Crystal	Symmetry	Theory	Mean atomic volume [Å³/atom]
GeAsO₃	Fm3̄m	PBEsol	12
CrFePd6	I4mm	SevenNet-0 (machine-learned potential)	15